Calculated properties

Within PBEsol (partly with r2SCAN force constants) + T-matrix and Boltzmann transport, the point defect O_Ge in zinc-blende Ge0.5Si0.5 (q=-1, 1 unpaired electron, O off its site, interstitial-plus-vacancy-like, ordered cell, phonon–free-carrier scattering off, defect density 1×10²⁰ cm⁻³) (remark: the same calculation in r2SCAN missed its lab check on dopants that give free carriers; leaves out scattering by the defect's spin or reorientation; from a small supercell, whose images affect the defect strongly; the real, disordered material conducts heat much less well; rough, as an atom is too loosely held to be harmonic; the force constants are rough) is found to have a mean defect scattering rate of 0.5 THz phonons of 0.15 ns⁻¹, a mean defect scattering rate of 1 THz phonons of 3.2 ns⁻¹, a mean defect scattering rate of 1.5 THz phonons of 38 ns⁻¹, a mean defect scattering rate of 2 THz phonons of 190 ns⁻¹, a mean defect scattering rate of 3 THz phonons of 100 ns⁻¹ and a mean defect scattering rate of 4 THz phonons of 110 ns⁻¹.

Within HSE06+rVV10 on r2SCAN+rVV10 geometries, Pt adatom on free-standing 1H-MoS2 monolayer with a θ = 21.8° 5-7 tilt GB featuring S-S bonds (remark: not checked against measurements; a trap on the path costs more to leave; leaving the opening costs more) is found to have an out-of-plane migration barrier through the layer from the landing site of 1.07 eV.

Within HSE06 ΔSCF on r2SCAN+rVV10 geometries, an O atom (bonded to O, and to 2 Hf of the surface) of intact adsorbed O3 on clean m-HfO2(001) (surface coverage 0.95 nm⁻²) (remark: not checked against measurements; the surface is metastable, as it has a lower form; at best metastable, as a reacted form is lower; a bond of the surface opens; less sure, as electrons probably drifted into a level that the hole pulls down) is found to have an O 1s core-electron binding energy shift (ΔCEBE) relative to O bound to O in an isolated O3 molecule of -4.13 eV.

Within G0W0@ωB97X-D3(BJ)//ωB97X-D3(BJ), gaseous Ge(OAc)2 (name: bis(acetato)germanium) is found to have a negative of the energy of occupied level 7 relative to vacuum, counted from the highest, degenerate levels grouped of 14.9 eV, a negative of the energy of occupied level 8 relative to vacuum, counted from the highest, degenerate levels grouped of 16.1 eV, a negative of the energy of occupied level 9 relative to vacuum, counted from the highest, degenerate levels grouped of 16.4 eV, a negative of the energy of occupied level 10 relative to vacuum, counted from the highest, degenerate levels grouped of 16.5 eV, a negative of the energy of occupied level 11 relative to vacuum, counted from the highest, degenerate levels grouped of 16.9 eV and a negative of the energy of occupied level 12 relative to vacuum, counted from the highest, degenerate levels grouped of 17.0 eV.

Vacancy-mediated migration of Sn in Ti3SiC2 (#194) (replacing silicon, with a silicon-site vacancy as its partner) was studied in DFT (r2SCAN) (remark: not checked against measurements; activation energies built on it missed their lab check), where its barrier to migration parallel to the (001) plane equals 0.80 eV and its energy of the highest solute–vacancy exchange transition state above the lowest-energy solute–vacancy pair equals 0.80 eV.

a freestanding ZrO2 membrane with (001) faces and 6 cation layers, derived from the polar oIII polymorph (Pca2_1) (c as the polar axis, (1×2) cell, adsorbates: 2 OH⁻ (positive face) and 2 H⁺ (negative face), defects per 53 Å² cell: 1 Zn_Zr and 1 V_O, dopant site: outermost cation layer at the negative polar face) was studied in r2SCAN on r2SCAN+rVV10 geometries (remark: the same calculation in r2SCAN+rVV10 missed its lab check; the doped film is only metastable with the dopants in the middle; includes a rearrangement of a face with the dopants in the middle), where its E_seg (vs. film center, < 0 favorable) equals -0.739 eV per Zn.

the gas-phase protolysis Rh(EtCp)(cod) + CH3OH → Rh(CH3O)(cod) + EtCpH (EtCpH: 1-ethylcyclopentadiene, cod: 1,5-cyclooctadiene) was studied in PBE0-D3(BJ)//ωB97X-D3(BJ) (remark: the same calculation in ωB97M-V missed its lab check on transition metals' reaction enthalpies), where its reaction enthalpy ΔHr (298 K) equals 161.4 kJ/mol.

Interstitial C next to a vacancy of Zr in ZrSi (Cmcm) was studied in RPBE + defect scattering theory (remark: not checked against measurements), where its Δρ0,avg/c in the dilute limit equals 82.0 μΩ cm per at.%.

A C atom (in C2H6N; bonded to 3 H and N; one of 2 alike) of reacted Zr(NMe2)4 (split into C6H18FN3Zr (with F from the slab, on O and Si) and C2H6N (on Si)) on α-cristobalite SiO2(101) at a surface fluorine coverage of 4.9 nm⁻² (surface coverage 0.61 nm⁻²) was studied in r2SCAN on r2SCAN+rVV10 geometries (remark: other products may be lower), where its Bader charge on C in the ground state equals 0.34 e, its atoms-in-molecules (AIM) charge on C with the core vacancy present and its charge counted equals -0.78 e, its increase in the adsorbate's Bader electron population with the core hole (an overestimate of the charge transfer) equals 0.10 and its range of initial-state C 1s core-level shifts among like atoms (max − min) equals 0.27 eV.

Within HSE06 on r2SCAN geometries, an O atom (bonded to 3 In; 2.61 Å from the defect) at interstitial H (charge +1; as a hydroxyl; nearest metals In at 2.6 Å, In at 2.7 Å, In at 2.7 Å, In at 2.8 Å and In at 2.8 Å) in non-crystalline In-Zn oxide of metal composition In:Zn = 5:1 (remark: such values missed their lab check; a learned potential made the glass) is found to have a ¹⁷O quadrupole coupling constant (C_Q) of 5.02 MHz.

The S_N-Ti_Al associate in wurtzite AlN (charge 0, spin 1, about C3v symmetry, nucleus: Ti with 4 N at 2.04 to 2.42 Å and 1 S at 2.35 Å, part of the defect and with the most spin) was studied in DD-PBE0 on HSE06 geometries (remark: transition-metal guests' couplings missed their lab check; much of the isotropic part may be the PAW potential's error; the orbital term is left out, and may be large), where its ⁴⁷Ti isotropic hyperfine coupling constant equals 29.6 MHz.

Within PBEsol ΔSCF on r2SCAN+rVV10 geometries, an N atom (bonded to N and O, and to Cu of the surface) of intact adsorbed N2O on bare Cu(100) (coverage 0.99 per nm²) (remark: at best metastable, as a reacted form is lower) is found to have a N 1s binding energy (referenced to the Fermi level, calibrated to one measured line) of 399.95 eV.

Within DFT (r2SCAN), an O atom (bonded to 1 Ga and 2 Zn at 1.82 to 1.93 Å) in non-crystalline Ga-Zn oxide of metal composition Ga:Zn = 2:1 (defect-free, melt-quenched sample 7) (remark: such values missed their lab check; a learned potential made the glass) is found to have a ¹⁷O quadrupole coupling constant (C_Q) of 3.14 MHz and an EFG tensor asymmetry of 0.39.

The point defect Nb_Zn in ordered Mg0.25Zn0.75Se (#215) (ordered alloy) was studied in DD-RSH-CAM, where its lowest stable defect charge state equals 0.00 e.

Within ωB97M-V/SMD//B3LYP-D4, the first transition state in the aqueous cleavage of the Si-O bond of SiF3-OSn(OH)3 (a cluster model of a silicate of Sn) by water (3 further explicit waters, in pure water, associative path; at this point: Si-O forms) is found to have a WBI of the Si–O bond to the leaving group of 0.87, an IAO charge on the central Si atom of 2.03 e, an IAO partial charge of the leaving oxygen atom of -1.05 e and a WBI of the forming Si–O bond of 0.23.

Within RPBE on r2SCAN+rVV10 geometries, a short-circuited Ru(0001)/ZrO2(111)/Ru(0001) capacitor with a polar Pca2_1 film (6 cation planes thick, hcp Ru strained to fit the film, abrupt single-domain model, polarization counted from cubic fluorite, with 1/2 F added for each outermost cation at its top interface, polarized away from the top interface) (remark: not checked against measurements; includes any change in the interface's reconstruction) is found to have an energy change from the stoichiometric interface (relative to F2 at 0 K, uncorrected) of -3.00 eV per F added.